trirutile CoTa2O6, neutral O-site vacancy, O-rich / r²SCAN+U / ΔEf: 6.73 eV
CaHfN2 (R-3m), neutral N-site vacancy, N-rich / DFT-r2SCAN / ΔEf: 3.61 eV
Sr2Bi2O5 (Pnma), neutral O-site vacancy, O-rich / DFT-r2SCAN / ΔEf: 2.99 eV
Mg2CdZn2Se5 (C2), neutral Se vacancy, Se-rich / r²SCAN+rVV10 / ΔEf: 3.57 eV
La3Au4Al4 (Immm), neutral Al-site vacancy, Al-rich / DFT-r2SCAN / ΔEf: 1.41 eV
Hf11TiO12N8 (Pmm2), neutral N-site vacancy, N-rich / DFT-r2SCAN / ΔEf: 2.88 eV
Cu2HgIn2S5 (C222_1), neutral Cu-site vacancy, Cu-rich / DFT-r2SCAN / ΔEf: 0.78 eV
KIrS2 (R-3m), neutral S-site vacancy, S-rich / r²SCANh / ΔEf: 3.42 eV
Y2AlVO6 (P2_1/c), neutral O-site vacancy, O-rich / DFT-r2SCAN / ΔEf: 6.15 eV
CsSbTeO6 (P312), neutral O-site vacancy, O-rich / DFT-HSE06 / ΔEf: 2.72 eV
Ho5Pt2Te2 (Cmcm), neutral Pt-site vacancy, Pt-rich / DFT-r2SCAN / ΔEf: 3.58 eV
ZrNiAu (I4mm), neutral Zr-site vacancy, Zr-rich / DFT-r2SCAN / ΔEf: 3.54 eV
ScTi2PtN (I4/mcm), neutral N-site vacancy, N-rich / DFT-r2SCAN / ΔEf: 4.88 eV
Zn2TeSe (R3m), neutral Zn vacancy, Zn-rich / DFT-r2SCAN / ΔEf: 2.43 eV
MgZrO3 (R3c), neutral Zr-site vacancy, Zr-rich / DFT-r2SCAN / ΔEf: 15.93 eV
RhAsSe (P2_13), neutral Se-site vacancy, Se-rich / r²SCANh / ΔEf: 3.77 eV
Cu2MgSnS4 (I-42m), neutral S-site vacancy, S-rich / DFT-r2SCAN / ΔEf: 2.09 eV
rhombohedral BiFeO3 (R3c), neutral O vacancy, O-rich / r²SCAN+U / ΔEf: 3.86 eV
Au2Ga2Sb (P6_3/mmc), neutral Ga-site vacancy, Ga-rich / DFT-r2SCAN / ΔEf: 0.58 eV
Ca2Ge7O16 (P-4b2), neutral Ge vacancy, Ge-rich / DFT-r2SCAN / ΔEf: 7.80 eV
Y2FeCrO6 (P21/c), neutral O vacancy, O-rich / r²SCAN+U / ΔEf: 5.02 eV
Mg2TaN3 (Cmc2_1), neutral N-site vacancy, N-rich / DFT-r2SCAN / ΔEf: 4.53 eV
ZrMoN (P4/nmm), neutral N-site vacancy, N-rich / DFT-r2SCAN / ΔEf: 3.62 eV
ZnNi9O10 (P-1), neutral O-site vacancy, O-rich / r²SCAN+U / ΔEf: 4.64 eV